compound  symmetry  case  theory  remark  result
amorphous HfO₂ with a surface fluorine density of 6.7 nm⁻²  -  Si atom (in Cl5Si2; bonded to 3 Cl and Si) of reacted Si2Cl6 (split into Cl5FSi2 (with F from the slab, on Hf) and Cl (on Hf)), coverage = 0.84/nm2  HSE06 ΔSCF on r²SCAN+rVV10 geometries  not checked against measurements; one small patch, and a learned potential made the glass; the surface is metastable, as it has a lower form; other products may be lower  Si 2p3/2 binding energy shift relative to Si bonded to 3 Cl and Si in gas-phase Si₂Cl₆ -0.07 eV
hydroxylated α-cristobalite SiO₂(101) with 4.9 single silanols per nm²  -  reaction O-W(NtBu)2(NMe2)* + O3 → O-W(NtBu)2(NMeCH2-OOOH)* (oxidant's insertion; following O-H* + W(NtBu)2(NMe2)2 → O-W(NtBu)2(NMe2)* + HNMe2; the grafted W is bonded to one O of the surface), surface supercell of 1.63 nm²  r²SCAN+rVV10  -  TS distance between the C and O atoms that become bonded 3.25 Å; TS distance between the H and O atoms that become bonded 1.29 Å; TS bond length of the C–H bond that is cleaved 1.28 Å; lower bound on the size of the imaginary frequency along the reaction coordinate at the TS 697 cm^-1
4H-SiC  P6₃mc  C self-interstitial complexed with a C self-interstitial, spin magnetic moments of 1 and 0 μB in charge states +1 and 0, respectively  HISS  such values missed their lab check  relaxation energy in charge state +1, from the equilibrium geometry of charge state 0 0.52 eV; Huang–Rhys factor for lattice relaxation after the charge-state change 0 → +1, evaluated in charge state +1 6.3; accepting-mode phonon energy ħΩ for charge state +1, along the +1/0 configuration coordinate 76 meV; relaxation energy in charge state 0, from the equilibrium geometry of charge state +1 0.59 eV; Huang–Rhys factor for lattice relaxation after the charge-state change +1 → 0, evaluated in charge state 0 6.6; accepting-mode phonon energy ħΩ for charge state 0, along the +1/0 configuration coordinate 85 meV